Calculated properties

At the PET-OMat-S (machine-learned potential) level, GaInZr2N4 in Cmmm shows an atomic volume of 12.2 Å³/atom.
At the r2SCAN meta-GGA level, rhombohedral GaSc$_3$N$_4$ in R-3m shows a bulk modulus of 218 GPa.